DFT results

Within PBEsol, monoclinic B₂PSb [C2/m] is found to have a density of states within about 0.2 eV of the Fermi energy of 0.384 states/eV per atom and an average vF of 10.06 10⁵ m/s.